Calculated properties

Within mBEEF, a (110)-oriented surface of MgZrPdCu (No. 216) (d_slab = 9.1 Å) is found to have an E_vac − E_F of 3.70 eV.
Within PBEsol, a (010)-oriented surface of TaAu5 (No. 38) (d_slab = 4.2 Å) is found to have an average distance from each atom to its closest neighbor of 2.712 Å, a slab thickness between the outermost nuclei of 2.811 Å and a minimum interatomic distance of 2.413 Å.
HfSn3S5Se3 (Pm) was studied in HSE06+D3, where its lattice parameter a equals 8.895 Å, its b lattice parameter equals 3.697 Å, its unit cell dimension c equals 8.999 Å, its density ρ equals 5.232 g/cm^3, its average distance from each atom to its closest neighbor equals 2.567 Å and its angle between the a and c axes of the conventional cell equals 91.86 °.
A neutral Ca-on-Rb antisite in RbCaCl3 (R3c) (40-atom cell) was studied in optB88-vdW, where its total spin magnetic moment of the cell equals 0.999 Bohr magnetons and its largest on-site spin moment equals 0.211 Bohr magnetons.
A S-on-N substitution (next to 5 Hf and 1 Ti) in Hf2TiN3 (No. 11) (site fraction 1/12) was studied in r²SCAN (remark: doubtful: two programs disagree under PBEsol), where its energy of substitution equals 3.02 eV.
A (10-11)-oriented surface of Pt2Ag (No. 164) (d_slab = 13.6 Å) was studied in LDA, where its electronic DOS in a window of about ±0.2 eV centered on the Fermi energy equals 1.057 states/eV per atom.
Within PBEsol, PtAg8 (I4/mmm) is found to have an electronic DOS in a window of about ±0.4 eV centered on the Fermi energy of 0.245 states/eV per atom.
Within BEEF-vdW, MnZnGa4O8 (F-43m) is found to have a largest on-site spin moment of 4.426 Bohr magnetons and a ΔE_mix vs. Fd-3m ZnGa2O4 and Fd-3m MnGa2O4 of 0.452 meV per atom.
Within WC, neutral antisite Rh on the Y sublattice in Y2RhGa6 (No. 147) (27-site supercell, all Δμ = 0 relative to the elemental phases) (remark: doubtful: it includes the strain energy of another functional's geometry) is found to have a ΔE_f of 1.97 eV.
Within r²SCAN, a (100)-oriented surface of Sr4BiTe2Br (No. 139) (d_slab = 16.4 Å) is found to have an E_vac − E_VBM of 3.70 eV.
Li substituting for Te in InSiTe3 (P-31m) (1 in 18) was studied in r2SCAN+rVV10, where its lattice parameter a equals 7.055 Å, its unit cell dimension c equals 7.081 Å, its average distance from the dopant atom to the nearest neighboring atom equals 2.968 Å and its relative change in mean atomic volume equals -2.598 %.
V substituting for Cu in stannite Cu2CdSnSe4 (I-42m) (1 in 8) was studied in PBEsol (remark: doubtful: the moment doesn't fit the electron count, so bands are partly filled on this k-mesh), where its theoretical electronic gap between occupied and empty levels equals 0.000 eV.
Within r2SCAN+D3(BJ), an In-on-Te substitution (site 3 of 3) in monoclinic gallium telluride (No. 12) (site fraction 1/18) is found to have an energy of substitution of 2.73 eV.
CaMgBi (No. 139) was studied in r²SCAN, where its mean atomic volume equals 28.2 Å3/atom.
A neutral F vacancy in Ba2F2BrI (P4mm) (24-atom cell, from the pure elements) was studied in r²SCAN, where its ΔE_f equals 6.56 eV.
A Fe-on-Li substitution (site 1 of 3) in Li7TaO6 (No. 146) (site fraction 1/28) was studied in r²SCAN, where its lattice parameter a equals 5.509 Å, its unit cell dimension c equals 14.68 Å, its average distance from the dopant site to its 3 nearest neighbors equals 2.183 Å and its relative change in mean atomic volume equals 0.467 %.
Within PET-MAD-S 1.6 (machine-learned potential), Mg4YAg (No. 51) is found to have a K_0 of 47 GPa.
Within PBEsol, Zr2TaNb2VN2 (No. 107) is found to have an E_form of -0.94 eV atom⁻¹.
ordered GaAs0.25Sb0.75 (No. 8) was studied in mTASK, where its theoretical largest E_g near the Fermi energy equals 0.695 eV and its theoretical electronic gap between occupied and empty levels equals 0.695 eV. As measured, GaAs0.25Sb0.75 (alloy, F-43m) has a band gap of 0.68 eV (polycrystal, 300 K, optical).
La3Ni2IrZn3 (P-6) was studied in PBEsol, where its E_form equals -0.44 eV atom⁻¹.
A Cr-on-Mo substitution in W2MoTe6 (No. 187) (site fraction 1/4) was studied in r2SCAN+rVV10, where its lattice parameter a equals 3.534 Å, its unit cell dimension c equals 22.00 Å, its average distance from the dopant site to its 6 nearest neighbors equals 2.647 Å and its relative change in mean atomic volume equals -0.430 %.
Nb3Cr5N4 (No. 99) was studied in r²SCAN (remark: doubtful), where its lattice parameter a equals 3.012 Å and its unit cell dimension c equals 14.66 Å.
Within r2SCAN+rVV10, La2NiTiO6 (No. 148) (remark: not the ground state) is found to have a theoretical energy band gap of 2.38 eV.
Within r²SCAN, Y4SeS2 (No. 166) is found to have a mean atomic volume of 24.2 Å3/atom.
Within LDA, In2BiSbO8 (No. 71) (remark: doubtful: it includes the strain energy of another functional's geometry) is found to have an E_form of -1.64 eV atom⁻¹.
A Br-on-Se substitution in Nb5Se4 (No. 87) (site fraction 1/12) was studied in rev-vdW-DF2, where its electronic DOS in a window of about ±0.4 eV centered on the Fermi energy equals 0.586 states/eV per atom.
Within r²SCAN, a Ge-on-Al substitution in TaAl (No. 141) (site fraction 1/18) is found to have an electronic DOS in a window of about ±0.4 eV centered on the Fermi energy of 0.532 states/eV per atom.
rhombohedral lanthanum gallate was studied in HSE06, where its E_form equals -2.80 eV atom⁻¹.
A Ni-on-Mn substitution in CsMnF4 (No. 85) (site fraction 1/4) was studied in r2SCAN+rVV10, where its theoretical largest E_g near the Fermi energy equals 0.363 eV and its theoretical electronic gap between occupied and empty levels equals 0.363 eV.
A neutral Ru self-interstitial in SrCoRuGe2 (No. 119) (25-site supercell, all Δμ = 0 relative to the elemental phases) was studied in HSE06 (remark: doubtful: it includes the strain energy of another functional's geometry), where its ΔE_f equals 1.88 eV.
A neutral Ni-on-Co antisite in Co3NiO8 (R-3m) (24-atom cell, from the pure elements) was studied in rVV10, where its ΔE_f equals 0.49 eV.
Within PET-OMat-S (machine-learned potential), RbCrSe2 (No. 166) is found to have an elastic stiffness constant C44 of 25.04 GPa, a ν_H of 0.251, a polycrystalline longitudinal sound velocity of 4.023 km s⁻¹, an aggregate shear-wave velocity V_S of 2.319 km s⁻¹ and a Debye temperature Θ_D from the average sound velocity of 261.1 K.